First-principles data

Crystal; Case; Theory; Remark; Core-level Zr 3d5/2 binding energy (from the vacuum level of the adsorbate-free surface, calibrated to one measured line) [eV]
hydroxylated monoclinic ZrO2(-111) surface (4.5 bridging OH/nm²); "surface Zr atom (bonded to 6 O, and to O of the adsorbate; 1.6 Å below the adsorbate-free surface's top heavy atom) beside reacted MeSO3H (split into CH3O3S (on Zr) and H (on O)), adsorbed at an areal density of 0.75/nm²"; r2SCAN ΔSCF on r2SCAN+rVV10 geometries; "its lab check passed, but had no case like this; its calibration, in a metal, may not carry over; other products may be lower; less sure for a transition metal in a compound"; 185.87